DFT results

GGA-PBEsol run on VO₂, 2D slab finished: density of states within about 0.2 eV of the Fermi level = 0.555 states/eV per atom, spin polarisation near the Fermi level = -59.42 %, largest spin moment on one atom = 0.519 μB
GGA-PBEsol run on rhombohedral PdNi in R3̄m, rhombohedral, biaxial ε∥ = +0.75%, (0001) plane finished: density of states within about 0.2 eV of the Fermi level = 1.597 states/eV per atom, mean Fermi velocity = 2.904 10⁵ m/s, spin polarisation near the Fermi level = -76.28 %, largest spin moment on one atom = 0.786 μB, energy relative to the unstrained cell = 1.528 meV/atom, mean in-plane stress, positive in tension = 2.733 GPa
vdW-DF2 run on orthorhombic TiSi in Cmmm, orthorhombic, biaxial ε∥ = +2%, (100) plane finished: density of states within about 0.2 eV of the Fermi level = 0.662 states/eV per atom, mean in-plane stress, positive in tension = 3.072 GPa
r²SCAN run on monoclinic CoNiGeSi in Pm, monoclinic, -2.4% axial strain along [100] at fixed cross-section finished: density of states within about 0.2 eV of the Fermi level = 0.307 states/eV per atom
GGA-PBEsol run on rhombohedral CaLa₂HfZn₄ in R3̄m, rhombohedral, under uniaxial strain of +2% in the [0001] direction finished: density of states within about 0.2 eV of the Fermi level = 0.964 states/eV per atom, energy relative to the unstrained cell = 2.061 meV/atom, uniaxial stress, positive in tension = 1.507 GPa
WC run on SrHf7 in Pmm2, +0.75% biaxial strain in the (001) plane finished: density of states within about 0.2 eV of the Fermi level = 0.863 states/eV per atom
GFN1-xTB (tight binding) run on PbGe7 in P3m1 finished: density of states within about 0.2 eV of the Fermi level = 0.113 states/eV per atom, shear modulus (Hill average) = 23.23 GPa, Young's modulus (Hill average) = 61.91 GPa, elastic constant C11 = 90.60 GPa, elastic constant C12 = 46.86 GPa, elastic constant C13 = 42.59 GPa
GGA-PBEsol run on Sr2TiTaO6 in P4/mmm, +1.5% shear strain between [110] and [001] finished: density of states within about 0.2 eV of the Fermi level = 0.200 states/eV per atom, energy relative to the unstrained cell = 0.727 meV/atom, shear stress = 1.257 GPa
LAK run on tetragonal TiMoN in I4̄m2, tetragonal, biaxial ε∥ = -1.6%, (001) plane finished: density of states within about 0.2 eV of the Fermi level = 0.401 states/eV per atom
vdW-DF-cx run on tetragonal RuCoAl₂ in P4/mmm, tetragonal, lattice parameters set to RuRhAl₂ values finished: density of states within about 0.2 eV of the Fermi level = 0.650 states/eV per atom, mean Fermi velocity = 3.792 10⁵ m/s, largest spin moment on one atom = 0.000 μB
GGA-PBE run on monoclinic IrPt₂PdSi₄ in Pm, monoclinic finished: density of states within about 0.2 eV of the Fermi level = 0.245 states/eV per atom
r2SCAN+D3(BJ) run on cubic HgI in F4̄3m, cubic finished: density of states within about 0.2 eV of the Fermi level = 0.818 states/eV per atom, mean Fermi velocity = 3.624 10⁵ m/s, energy relative to the I4/mmm structure = 405.9 meV/atom